Computed values

According to DFT (r2SCAN), KNiO2 (space group No. 12) (start: r²SCAN) has an Eg (r2SCAN starting point of G0W0) of 0.78 eV.
At the DFT (r2SCAN) level, MnAl2O4 spinel (start: r²SCAN) shows an Eg (r2SCAN starting point of G0W0) of 3.17 eV.
According to DFT (r2SCAN), VF4 (space group P21/c) (start: r²SCAN) has an Eg (r2SCAN starting point of G0W0) of 1.57 eV.
At the DFT (r2SCAN) level, CsNiO2 (space group No. 122) (start: r²SCAN) shows an Eg (r2SCAN starting point of G0W0) of 1.08 eV.
According to DFT (r2SCAN), MnSb2O6 (space group No. 162) (start: r²SCAN) has an Eg (r2SCAN starting point of G0W0) of 1.47 eV.
According to DFT (r2SCAN), BaMn(TeO3)2 (space group R-3) (start: r²SCAN) has an Eg (r2SCAN starting point of G0W0) of 2.60 eV.